First-principles data

| compound | system | functional | remark | dissociation energy into 2 separate interstitial H atoms 6.9 Å into amorphous InGaZn₄O₇ (positive if bound), Fermi level at midgap in amorphous InGaZn₄O₇ [eV] | Eb (positive = bound) vs. 2 isolated interstitial H atoms 6.9 Å into a-InGaZn₄O₇, EF at the CBM of a-InGaZn₄O₇ [eV] |
|---|---|---|---|---|---|
| O-deficient site (V_O) with 2 H added, close to the a-Al₂O₃/a-InGaZn₄O₇ interface | 0.2 Å into the amorphous Al2O3 from interface 1 | r2SCAN | one site in one model; a nearby site is lower; a lower state of another sort isn't counted; a lower structure may be missing; its depth differs with its charge; not checked against measurements | -2.08 | -0.76 |